| Compound | Space group | Case | Method | S-wave velocity of the polycrystalline material [km/s] | Debye temperature from elastic constants [K] |
|---|---|---|---|---|---|
| HgZn₃Se₄ | No. 215 | - | DFT-PBEsol | 1.950 | 225.9 |
| Al₃GaSb₄ | No. 115 | - | DFT-PBEsol | 2.546 | 274.0 |
| CdCaO₂ | No. 123 | - | DFT-PBEsol | 3.391 | 474.9 |
| Hf3ScB8 | P6/mmm | - | DFT-PBEsol | 5.174 | 790.1 |
| RbCs₂I₃ | No. 164 | - | DFT (LDA) | 1.445 | 137.5 |
| HgZnTe₂ | No. 115 | - | DFT-PBEsol | 1.589 | 168.6 |
| NaInSe2 | R-3m | -3.6% biaxial strain in the (0001) plane | DFT-PBEsol | 2.308 | 270.4 |
| Sc2BiSb | P4/mmm | - | DFT-PBEsol | 2.232 | 252.1 |